DFT results

| Formula | Space group | Method | Largest local moment [Bohr magnetons] | Volume magnetization μ0M [T] | Absolute value of the spin polarization at EF [%] | Energy of the lowest non-ferromagnetic order relative to the ferromagnetic state [meV per magnetic atom] |
|---|---|---|---|---|---|---|
| Ni2SiV | I4/mmm | r2SCAN | 1.05 | 0.00 | 0.0 | -25.7 |